Calculations on RbKH2Cl4 (space group I422) with r2SCAN+D4 yield a static permittivity of 8.1. With MS0, we obtain for HfIr2Ga (space group I4/mmm) an energy of formation of -0.84 eV per atom. Calculations on CrB-type SrSi with HISS (remark: doubtful) yield a mean Fermi velocity of 4.231 10⁵ m/s. Calculations on TaTi2W2Mo (space group Amm2) with HSE06 yield a volume of 16.3 Å³ per atom. With vdW-DF-C09, we obtain for MgLaNi2P2 (space group P-3m1) a density of states within about 0.2 eV of the Fermi level of 0.467 states/eV per atom. Calculations on GaAl2BP4 (space group P3m1) with r2SCAN yield a calculated smallest direct gap of 1.053 eV. With r2SCAN, we obtain for ZnCd3Zr4Bi4 (space group I4mm) (remark: without LO-TO splitting) a top optical phonon of 216 cm⁻¹. Calculations on SrLaCu2As2 (space group P-3m1) with PET-OMat-S (machine-learned potential) yield an energy of formation of -0.86 eV per atom.